According to PBE, iron pyrite (FeS2) has a calculated maximum gap around the Fermi energy of 0.274 eV and a calculated E_gap (HOMO-LUMO) of 0.274 eV.